* HfSnO3 in Pbam: hybrid DFT (HSE06) magnetic moment 0.00 μB/atom
* LaCu5Si3 in Cmcm: DFT-PBEsol cell volume per atom 14.8 Å³ per atom
* YAg2(103) slab in I4/mmm: DFT (r2SCAN) workfunction 3.70 eV
* Rb2LiGaF6 in Fm-3m: DFT (r2SCAN) enthalpy of formation -3.09 eV/atom